Simulation summary

| formula | symmetry | method | mean distance d_avg of the 9 nearest atoms from the Ti site [Å] |
|---|---|---|---|
| Ti3Si3C5 | No. 8 | GGA-PBEsol | 2.438 |